DFT results

[r²SCAN+D4] Au1 Ba4 Cu2 (P-1, #2), P-1 order: electronic density of states near the Fermi level (within about 0.4 eV) = 0.800 states/eV per atom
[r²SCAN] Ba1 O6 P1 Rh1 (P-31c, #163): electronic density of states near the Fermi level (within about 0.4 eV) = 0.581 states/eV per atom
[HSE06+D3(BJ)] Mo3 S7 Se1 V1 (Cm, #8), -1% uniaxial strain along [001]: electronic density of states near the Fermi level (within about 0.4 eV) = 0.193 states/eV per atom, strain energy = 1.257 meV atom⁻¹, σ (uniaxial, tension positive) = -2.403 GPa
[GFN1-xTB (tight binding)] ordered Si₃.₅Ge₀.₅C₃ (R3m, #160), at 2 GPa: electronic density of states near the Fermi level (within about 0.4 eV) = 0.228 states/eV per atom